First-principles data

Br2Cl5Cs3Mn2 [I4/mmm] by r2SCAN+U+rVV10 => mn* parallel to the (001) plane 0.59 mₑ, me* along c 2.4 mₑ
Cs2O12Pu3Y [C2/m] by hybrid DFT (HSE06) => calculated Eg^dir 2.25 eV
AlPtSr [Pbcm] by DFT (r2SCAN) => nearest-neighbour Pt–Al distance 2.55 angstrom, nearest-neighbour Sr–Pt distance 3.21 angstrom
Br8Fe2Fr [C2/m] by r2SCAN+U+rVV10 => nearest-neighbour Fe–Br distance 2.32 angstrom, nearest-neighbour Fr–Br distance 3.69 angstrom
Mo3Ni [Cmmm] by DFT (r2SCAN) => color coordinate L* 83, a* value 0.00, CIELAB b* 2, chroma C* 2
CsPS4Zn [P2_1/m] by r2SCAN+rVV10 => effective hole mass parallel to b 0.82 mₑ, hole effective mass at 8° from the c axis 2.0 mₑ, hole effective mass at 8° from the normal to the bc plane 3.6 mₑ
Ba3S7Ti2 [Cmmm] by r2SCAN+rVV10 => mean Bader basin volume V_Bader of Ba 26.3 Å3, mean Bader basin volume V_Bader of Ti 8.7 Å3, mean Bader basin volume V_Bader of S 26.8 Å3
YAu3Ga3 [P21/m] by DFT (r2SCAN) => elastic tensor component C11 117 GPa, elastic tensor component C12 92.6 GPa, elastic tensor component C13 89.9 GPa, elastic tensor component C22 148 GPa, elastic tensor component C23 77.1 GPa, elastic tensor component C33 155 GPa
CrLa4OSe6 [Pmn2_1] by r2SCAN shifted to the HSE06 gap => real part of the refractive index for E ∥ a at 589 nm 2.72, refractive index along the b axis at 589 nm 2.67, RI at 589 nm (along c) 2.77
IrRh3Sc4 [I4/mmm] by DFT (r2SCAN) => shear modulus of elasticity 64.8 GPa, Young modulus 171 GPa, Poisson's ratio σ 0.32, ρ_calc 8.54 g cm⁻³, bulk modulus B 158 GPa, A^U 0.00
pyrite-type CoPS by hybrid DFT (HSE06) => calculated Eg^dir 2.46 eV, calculated electronic band gap Eg with SOC included 2.07 eV; vs experimental value: CoPS (pyrite-type derivative, tetragonal): band gap 0.4 eV (298 K)
CaMg3Ga2 [C2/m] by DFT (r2SCAN) => density of states at the Fermi energy 0.35 per eV per atom
ZrAl3 [Pmmn] by DFT (r2SCAN) => electron occupation of the 4d subshell per zirconium atom 3.5, centre of gravity of the occupied Zr 4d states with respect to the Fermi energy -1.99 eV, electron occupation of the 3p subshell per aluminum atom 2.1, centre of gravity of the occupied Al 3p states with respect to the Fermi energy -3.42 eV
InIrLa [P-62m] by DFT (r2SCAN) => unscreened Drude plasma energy 3.13 eV, smallest principal Drude plasma energy ħω_p 2.71 eV, lowest plasmon energy ħω_pl 12.82 eV, solar-weighted absorptance of an optically thick sample 43 %, light transmittance τv of a 10 nm layer 22 %, hyperbolic bandwidth 0.00 eV
F5RbSbTl [Cmcm] by DFT (r2SCAN) => average volume per atom 18.7 Å^3/atom
AtBr3Tl4 [Cmmm] by r2SCAN+rVV10 shifted to the HSE06 gap => static index of refraction (electronic only) 2.32, optical permittivity ε_opt 5.37, refractive index n (λ = 589 nm) 2.50, long-wavelength birefringence 0.007, optical anisotropy Δn (589 nm) 0.011, direct absorption onset at α = 1 μm⁻¹ 2.57 eV
TiTa3Mn2 [P4/mmm] by DFT (r2SCAN) => bulk modulus B 209 GPa
CoNiTe2 [Ibam] by r2SCAN+rVV10 => zz component of the Ni electric-field-gradient tensor in its principal axis system 0.67 ×10²¹ V/m², asymmetry parameter of the electric field gradient at Ni 0.73, Ni quadrupolar coupling magnitude 2.64 MHz, highest nuclear quadrupole resonance frequency of nickel 1.43 MHz, zz component of the Co electric-field-gradient tensor in its principal axis system -1.70 ×10²¹ V/m², asymmetry parameter of the electric field gradient at Co 0.96
AgK2S4V [Fddd] by r2SCAN+rVV10 => mean Bader basin volume V_Bader of K 21.3 Å3, mean Bader basin volume V_Bader of Ag 21.6 Å3, mean Bader basin volume V_Bader of V 9.5 Å3, mean Bader basin volume V_Bader of S 32.2 Å3
BaCu4Sb2 [R-3m] by DFT (r2SCAN) => mean Bader basin volume V_Bader of Ba 28.7 Å3, mean Bader basin volume V_Bader of Cu 14.1 Å3, mean Bader basin volume V_Bader of Sb 29.3 Å3
inverse spinel Fe2NiO4 [P4_122] by r2SCAN+U => nearest-neighbour Fe–O distance 1.88 angstrom, nearest-neighbour Ni–O distance 2.05 angstrom
Ca2LaAlO [P4/mmm] by DFT (r2SCAN) => R(450 nm) 46 %, R(550 nm) 48 %, R(633 nm) 47 %, R(650 nm) 46 %
CaNSr2Zn [P4/mmm] by r2SCAN+rVV10 => R(450 nm) 32 %, R(550 nm) 27 %, R(633 nm) 20 %, R(650 nm) 20 %
NbPd14In [P4/mmm] by DFT (r2SCAN) => ΔEf -0.26 eV per atom